[PBEsol on HSE06 geometries] hafnon (HfSiO4), Ti_Hf–B_Si pair, charge 0, spin 1/2, about Cs symmetry, nucleus: Hf with 8 O at 2.09 to 2.31 Å, 2.31 Å from the atom with the most spin (remark: hardly checked against measurements for such a metal; a lower, rearranged state exists; the isotropic part lacks core polarization): ¹⁷⁷Hf isotropic hyperfine parameter a_iso = -13.0 MHz, ¹⁷⁷Hf anisotropic hyperfine parameter b (A∥ = a + 2b) = -0.49 MHz
[DD-PBE0 on HSE06 geometries] HfZrO4 (space group Pc), La on Hf's site next to a vacancy of O, polar orthorhombic phase, Hf and Zr in alternate (001) planes, charge +2, spin 1/2, on the O site with 2 Hf and 1 Zr at a mean 2.11 Å, about C1 symmetry, nucleus: Hf with 7 O at 2.01 to 2.24 Å, 2.2 Å from the atom with the most spin (remark: the defect's images may have set the spin's place; the isotropic part lacks core polarization): ¹⁷⁷Hf isotropic hyperfine parameter a_iso = -21.3 MHz, ¹⁷⁷Hf anisotropic hyperfine parameter b (A∥ = a + 2b) = -0.76 MHz